Task: estimate the r2SCAN+SOC result for wurtzite indium(III) antimonide (started as Cmc21).
Answer: bulk modulus B 43 GPa
Experiment gives InSb (F-43m) a bulk modulus of 48.31 GPa.

Q: What does PET-OMat-S (machine-learned potential) give for CoAg2Al intermetallic in R-3m?
A: The bulk modulus B is 112 GPa.

Task: estimate the MACE-MPA-0 (machine-learned potential) result for CSi5N8 in R-3m.
Answer: bulk modulus B 295 GPa

Task: estimate the SevenNet-l3i5 (machine-learned potential) result for magnesium cadmium cobalt telluride (Mg3CdCo2Te6) in Pm.
Answer: bulk modulus B 34 GPa

Q: What does PET-MAD-S 1.6 (machine-learned potential) give for MgCu2GeTe4 in I-4?
A: The bulk modulus B is 48 GPa.

Task: estimate the DFT-PBE result for scandium aluminum nitride (Sc3AlN4) in R-3m.
Answer: bulk modulus B 208 GPa

Q: What does MACE-MPA-0 (machine-learned potential) give for titanium monoxide in Fm-3m?
A: The bulk modulus B is 218 GPa.

Q: What does PET-OMat-S (machine-learned potential) give for hafnium molybdenum nitride (Hf3MoN4) in Cmmm?
A: The bulk modulus B is 272 GPa.

Task: estimate the MACE-MPA-0 (machine-learned potential) result for B2Al4PAs5 in Cm.
Answer: bulk modulus B 77 GPa

Task: estimate the PET-OMat-S (machine-learned potential) result for yttrium scandium aluminum nitride (YSc3AlN5) in R3m.
Answer: bulk modulus B 191 GPa

Q: What does MACE-MPA-0 (machine-learned potential) give for Co3Pd2 intermetallic in C2/m?
A: The bulk modulus B is 184 GPa.

Q: What does SevenNet-0 (machine-learned potential) give for hafnium vanadium oxide (HfVO4) in Pmc2_1?
A: The bulk modulus B is 61 GPa.